Simulation summary

Calculations on an O atom (bonded to 2 Ga; to 1 In and 2 Ga without the defect; 2.68 Å from the defect) at an O vacancy holding one H (charge -1; as H on metal; the missing O was bonded to 2 In, 1 Ga and 1 Zn; nearest metals Zn at 1.6 Å, Ga at 2.2 Å, In at 2.4 Å, Ga at 3.1 Å and In at 3.3 Å) in amorphous InGaZnO4 (a-InGaZnO4) with r2SCAN (remark: such values missed their lab check; a learned potential made the glass; metals trap two of the electrons, and in HSE06 such forms are almost never as stable as charge +1; the sign means little, as η is near 1) yield a ¹⁷O quadrupole coupling C_Q (eQV_zz/h) of -4.70 MHz and an asymmetry parameter of the nuclear quadrupole interaction of 0.93.